First-principles data

Within ωB97M-V/SMD//B3LYP-D4, the aqueous cleavage of the Sn-O bond of Sn(OH)3-OSn(OH)3 (a cluster model of SnO2) by OH⁻ (2 further explicit waters, etchant at 1 mol/L, hydrolysis) (remark: this method missed its lab check; the change with temperature is unreliable; the metal has fewer neighbors than in many solids, so may react far more easily than its film; the metal may hold too few waters; ωB97M-V's barriers on metals are below measured ones; forms with a further bridge, which can be much lower, were left out) is found to have a Δ‡G at 80 °C (greatest increase from the reactants or any preceding local minimum) of 49.6 kJ mol⁻¹ and a log10 of the pseudo-first-order Eyring rate constant per bond in s⁻¹ at 80 °C and 1 mol/L etchant of 5.5.